DFT results

According to r2SCAN, PdCuSn<sub>4</sub> (P4/mmm) (+0.75% uniaxial strain along [001]) has a mean transverse normal strain of -0.268 %.
At the r2SCAN level, LuScCu<sub>2</sub>O<sub>2</sub>Se<sub>2</sub> (P4mm) (-1.5% uniaxial strain along [110]) shows a mean transverse normal strain of 0.463 %.
According to r2SCAN, TiSi<sub>3</sub>NbC<sub>5</sub> (P3m1) (+0.5% uniaxial strain along [0001]) has a mean transverse normal strain of -0.111 %.
At the HSE06 level, Rb<sub>2</sub>TiBrCl<sub>5</sub> (I4mm) (+1.5% uniaxial strain along [110]) shows a mean transverse normal strain of -0.501 %.